DFT results

Q: What does DFT (r2SCAN) give for CrCaLi3N3 [R-3]?
A: The electron effective mass m* is 4.20 mₑ.

Q: What does DFT (r2SCAN) give for ThCdAsN [R-3m]?
A: The m_n* parallel to the (001) plane is 0.47 mₑ and the electron mass parallel to the c-axis is 0.28 mₑ.